{"compound": "NbZr₃C₄", "space_group": "Cmmm, orthorhombic", "method": "mBEEF", "density of states within about 0.4 eV of the Fermi level [states/eV per atom]": 0.225}